Task: estimate the result of a mean-field microkinetic model on RPBE//rev-vdW-DF2 (worse than guessing on published processes) for thermal atomic layer deposition of NiSi on the Ni/Si-terminated NiSi(010) surface (axes b < a < c) using NiCl2 followed by Si2H6 (doses: 10 Pa for 2 s then 100 Pa for 10 s, with 5 s purges) (remark: this model missed its lab check; growth may be false or begin too cold, as the functionals may put it too far downhill; growth from the precursor alone may be false; some by-products' volatility is assumed; saturation is unsure, as dense layers rebuild the surface; self-limited growth, off the film's composition; the amount may depend on the film's assumed reach).
Answer: net growth per cycle (GPC) of Ni at 400 °C 17 atoms/nm² and net growth per cycle (GPC) of Si at 400 °C 27 atoms/nm²

Q: What does r²SCAN give for an O atom (bonded to 1 In, 1 Ga and 1 Zn; 2.47 Å from the defect) at an O vacancy with one H 2.7 Å away (charge -1; as H on metal; the missing O was bonded to 1 In and 2 Zn; the metals nearest to the vacant site are Zn at 1.2 Å, Zn at 1.8 Å, In at 2.3 Å, Ga at 2.9 Å and Ga at 2.9 Å) in am-InGaZnO4 (remark: such values missed their lab check; a learned potential made the glass; metals trap two of the electrons, and in HSE06 such forms are almost never as stable as charge +1)?
A: The ¹⁷O C_Q is 4.67 MHz and the electric-field-gradient (EFG) asymmetry η is 0.65.

Task: estimate the PBEsol on HSE06 geometries result for Mg incorporated on the Hf sublattice paired with Sn incorporated on the Hf sublattice in m-hafnium dioxide (charge -1, spin 1/2, about C1 symmetry, nucleus: Mg with 6 O at 2.01 to 2.25 Å, part of the defect, 2.17 Å from the atom with the most spin) (remark: this charge is never the stable one; the isotropic part lacks core polarization).
Answer: isotropic hyperfine constant a(²⁵Mg) 1.97 MHz and axial component b of the ²⁵Mg hyperfine tensor (A_∥ = A_iso + 2b) -0.16 MHz

Task: estimate the TASK on r²SCAN geometries result for InAlP2 (P-4m2) containing 1.4×10²¹ Ge atoms/cm³ in place of 12.5% of the In atoms (ordered alloy, neutral dopants in a periodic supercell, undoped r2SCAN lattice parameters, without SOC) (remark: not checked against measurements).
Answer: valence-band shift ΔE_v relative to the undoped crystal, aligned at the host cores -0.054 eV, unfolded spectral weight of the valence band maximum 96 %, percentage contribution of germanium to the valence band maximum (VBM) 0.6 %, minority-minus-majority spin splitting of the valence band maximum (VBM) 0.031 eV, conduction-band shift ΔE_c relative to the undoped crystal, aligned at the host cores -0.119 eV and spectral weight retained by the conduction band edge 95 %

Q: What does HSE06 ΔSCF give for a Zr atom (bonded to 6 O at 1.96 to 2.35 Å; 2.0 Å from the defect's centre; 0.3 Å into the amorphous SiO2 from the SiO2/Hf0.5Zr0.5O2 interface nearest the channel's lower face) at an O vacancy (charge 0; 0.1 Å into the amorphous SiO2 from the SiO2/Hf0.5Zr0.5O2 interface nearest the channel's lower face) in a stack of Hf0.5Zr0.5O2/SiO2/Si(001) (remark: atoms' shifts narrowly missed their lab check; one small model of the interface; without the defect, a final state kept from drawing electrons into an empty level; a final state kept from drawing electrons into an empty level)?
A: The ΔE_B(Zr 3d) relative to the same atom in the defect-free system is -1.16 eV.

Q: What does optB88-vdW//rev-vdW-DF2 give for NH2/Ni2Al3(10-11) adlayer system with Al termination (surface cell area 1.21 nm²) (remark: not checked against measurements; the surface itself rearranges)?
A: The average formation energy per adsorbate at a coverage of 10.8 nm⁻², relative to gas-phase NH3 and H2 is -1.05 eV, the average formation energy per adsorbate at a coverage of 11.6 nm⁻², relative to gas-phase NH3 and H2 is -0.95 eV and the average formation energy per adsorbate at a coverage of 13.2 nm⁻², relative to gas-phase NH3 and H2 is -0.81 eV.

Task: estimate the r²SCAN+rVV10//rev-vdW-DF2 result for I loss from SiH2I2* to give SiH2I* and I* on the Si-terminated (10-12) facet of TaSi2 already carrying 7.9 Br adatoms per nm² (surface cell area 1.53 nm²) (remark: the same calculation in rev-vdW-DF2 missed its lab check on clean surfaces' barriers; the layer has a lower arrangement that the search missed; the surface itself rearranges; the layer rearranges into a higher form than its reference, and a lower one may exist; may include a further rebuilding of the surface; only an estimate, as no saddle converged; it binds differently on the clean surface).
Answer: ΔΔE_TS (covered − clean, each vs. gas phase) 3.43 eV

Q: What does HSE give for Al incorporated on the Ti sublattice paired with a H interstitial defect in antiferrodistortive strontium titanium oxide (charge +1, spin 1/2, about C1 symmetry, nucleus: O with 2 Ti at 1.93 to 2.00 Å and 2 Sr at 2.65 to 2.66 Å, 2.8 Å from the atom with the most spin) (remark: some of the distortion may be the host's own)?
A: The integrated p spin density inside the atomic PAW sphere is 0.031 electrons.

Task: estimate the r²SCAN result for Ge at the Rh(111)/α-quartz SiO2(0001) coincidence interface with O-terminated SiO2 (solute coverage 1 atom per 0.81 nm², 13:4 coincidence cell, 13.9° rotation, SiO2 strained -1.5% and -1.5%) (remark: this method missed its lab check; an idealized interface, with no sites tried inside the SiO2; may depend strongly on the coverage; the host has moments that may be an artifact; the fracture surfaces are metastable; the bare oxygen-rich face may have a lower form).
Answer: change in ideal work of separation per segregant atom, Rice-Wang thermodynamic model, segregant on the Rh fracture surface (negative if embrittling) -1.03 eV and ΔW_sep per unit area, solute staying with the Rh slab on separation -0.20 J/m^2

Q: What does optB88-vdW on rev-vdW-DF2 geometries give for an ordered monolayer of the sulfonic acid C6H6O3S (R-SO3H → RSO3* + H*, R = phenyl, H* on a surface anion) on bare monoclinic ZrO2(-111) substrate (areal density 2.25 nm⁻², 1-molecule supercell) (remark: not checked against measurements)?
A: The average reaction energy per adsorbate (uncoated surface and gas as reference, negative = favourable) is -3.59 eV.

Task: estimate the r²SCAN on HSE06 geometries result for In at a substitutional site paired with a Co interstitial defect in elemental silicon (charge 0, spin 1, about C3v symmetry, nucleus: Si with 4 Si at 2.35 to 2.36 Å, 4.52 Å from the atom with the most spin, mean of 3 alike) (remark: the isotropic part lacks core polarization).
Answer: ²⁹Si isotropic hyperfine coupling constant -4.43 MHz and anisotropic ²⁹Si hyperfine constant b (A∥ = a + 2b) -0.58 MHz

Q: What does r²SCAN give for an In atom (bonded to 6 O at 2.07 to 2.51 Å) in a-InGaZnO (In:Ga:Zn = 3:2:1) (pristine structure from quench run 4) (remark: such values missed their lab check, which had only other elements; a learned potential made the glass)?
A: The C_Q (e²qQ/h) of ¹¹⁵In is -322 MHz and the electric-field-gradient (EFG) asymmetry η is 0.44.

Q: What does PBEsol on r²SCAN geometries give for Na incorporated on the Nb sublattice in Nb4N3 in I4/mmm, tetragonal (most stable of the symmetry-inequivalent sites) (remark: not checked against measurements)?
A: The heat of solution of sodium (references: bulk Na and bulk Nb) is 1.83 eV.

Task: estimate the harmonic transition-state theory on r²SCAN+rVV10//rev-vdW-DF2 result for SiI2OC(CH3)(CHC(CH3)(O))* → SiIOC(CH3)(CHC(CH3)(O))* + I* on Co/Si-terminated CoSi2(110) (remark: the same calculation in rev-vdW-DF2 missed its lab check on barriers).
Answer: 200 °C forward rate constant, log10(k/s⁻¹) 11.6, 300 °C forward rate constant, log10(k/s⁻¹) 11.8, 400 °C forward rate constant, log10(k/s⁻¹) 11.9 and log10 of the reverse rate constant in s⁻¹ at 300 °C, per site at unit coverages 7.7

Task: estimate the r²SCAN result for an O atom (bonded to 2 In and 1 Zn; 2.60 Å from the defect) at an O vacancy holding one H (charge +1; as H on metal; the missing O was bonded to 3 In and 1 Zn; nearest metals In at 2.0 Å, In at 2.3 Å, Zn at 2.6 Å, In at 2.7 Å and In at 3.6 Å) in amorphous In-Zn oxide (In:Zn = 1:3) (remark: such values missed their lab check; a learned potential made the glass).
Answer: ¹⁷O C_Q -3.03 MHz and electric-field-gradient (EFG) asymmetry η 0.79

Q: What does transition-state theory on ωB97M-V//r²SCAN+rVV10 with a CCSD(T) cluster correction give for the reaction O-AlMe(OiPr)* + OH → O-Al(OH)(OiPr)* + Me (ligand's substitution by a radical; following O-H* + AlMe2(OiPr) → O-AlMe(OiPr)* + CH4; the grafted Al is bonded to one O and one OH of the surface) on α-cristobalite SiO2(101) terminated by 4.9 non-geminal single silanol groups per nm² (1.63 nm² surface cell) (remark: not checked against measurements; a barrierless path may exist; an electron probably moves on adsorption; the saddle may be that of another motion; the surface has already gained unpaired spins)?
A: The log10 of the rate coefficient in s⁻¹ for crossing the barrier out of the adsorbed state at 100 °C is 7.8, the log10 of the rate coefficient in s⁻¹ for crossing the barrier out of the adsorbed state at 200 °C is 8.9, the log10 of the rate coefficient in s⁻¹ for crossing the barrier out of the adsorbed state at 300 °C is 9.5 and the log10 of the rate coefficient in s⁻¹ for crossing the barrier out of the adsorbed state at 400 °C is 10.0.

Q: What does ωB97M-V//r²SCAN+rVV10 give for the reaction NH3(g) → NH2* + H* (dissociative adsorption; NH2 goes to the Al atom and H to the N atom) at two top atoms that face each other across a trough (bare Al and bare N) on unpassivated clean AlN(10-10) surface (1.23 nm² surface cell) (remark: r2SCAN+rVV10 missed its lab check on barriers)?
A: The activation energy with respect to the adsorbed reactant is 0.24 eV, the E_TS − E(separated reactants) is -1.65 eV and the reverse activation barrier E_a(rev) is 0.41 eV.

Q: What does r²SCAN give for an O vacancy with added 2 F near the interface of La-doped HfO2/SiO2 on Si(001) (interface 2, first SiO2/HfO2 contact, 0.2 Å inside a-HfO2) (remark: one site in one model; includes a wider rearrangement of the stack; a lower structure may be missing; not checked against measurements)?
A: The binding energy vs. 2 free F atoms (bound if > 0), Fermi energy at the valence-band maximum of Si is 9.75 eV, the binding energy relative to 2 free F atoms (positive if bound), Fermi level at mid-gap of Si is 10.51 eV and the energy gained on binding 2 isolated fluorine atoms, Fermi level at the CBM of Si is 11.27 eV.

Task: estimate the r²SCAN result for F on C's site next to Ge on Si's site in 4H-SiC in P63mc (4H polytype, charge -1, on the C site with 4 Si at 1.88 to 1.90 Å and the Si site with 4 C at 1.88 to 1.89 Å).
Answer: Bader charge on a single Si atom at 2.2 Å from the defect centre 2.24 e, Bader charge on a single Si atom at 2.3 Å from the defect centre 2.88 e, Bader charge on a single C atom at 2.5 Å from the defect centre -2.43 e, Bader charge on a single C atom at 2.7 Å from the defect centre -2.50 e, Bader charge on a single C atom at 2.9 Å from the defect centre -2.49 e and Bader charge on a single Si atom at 2.9 Å from the defect centre 1.95 e

Q: What does harmonic transition-state theory on optB88-vdW//rev-vdW-DF2 give for the reaction Ir(MeCp)(chd)* + O* → Ir(MeCp)* + cyclo[CH(O)CHCH2CH2CHCH]* on Ir(100) (chd: 1,3-cyclohexadiene) (remark: the same calculation in rev-vdW-DF2 missed its lab check on barriers; the path may rise further; the barrier may be far too high, as the path may not begin at the reactant's lowest pose; only an estimate, as no saddle converged)?
A: The log10 of the reverse rate constant in s⁻¹ at 300 °C, per site at unit coverages is -5.8.

Q: What does r²SCAN+rVV10 give for a C adatom on W(211) (remark: this method missed its lab check on barriers; the program warned about an electronic state; the slab's magnetism may be an artefact)?
A: The adatom migration barrier for hopping in the most favourable direction is 0.810 eV and the activation energy for adatom hopping in the second easiest direction is 1.030 eV.

Task: estimate the LAK on r²SCAN geometries result for an In atom (bonded to 6 O; 3.71 Å from the defect) at an O vacancy (charge +2; the missing O was bonded to 1 In, 1 Ga and 2 Zn; nearest metals Zn at 2.2 Å, Ga at 2.3 Å, Zn at 2.4 Å, In at 2.6 Å and Zn at 3.4 Å) in amorphous In-Ga-Zn oxide (In:Ga:Zn = 2:1:3) (remark: such values missed their lab check, which had only other elements; a learned potential made the glass).
Answer: C_Q (e²qQ/h) of ¹¹⁵In -225 MHz

Task: estimate the PBEsol on HSE06 geometries result for Cd incorporated on the Ga sublattice paired with F incorporated on the N sublattice in gallium(III) nitride (charge 0, spin 1/2, about C1 symmetry, nucleus: F with 2 Ga at 1.96 Å and 1 Cd at 2.36 Å, part of the defect, 2.48 Å from the atom with the most spin) (remark: this charge is never the stable one; in a test radical the isotropic part was over 25% off the all-electron value).
Answer: Fermi contact hyperfine constant for ¹⁹F 1446 MHz and anisotropic hf coupling A_aniso of ¹⁹F (A∥ = A_iso + 2A_aniso) 75.4 MHz

Task: estimate the binary-encounter-Bethe (BEB) theory on Hartree-Fock orbitals with an ωB97M-V threshold result for gaseous Sn(OH)(iPr-amd) (name: (N,N'-diisopropylacetamidinato)(hydroxo)tin) (remark: not checked against measurements).
Answer: electron ionization (EI) cross-section peak energy 76 eV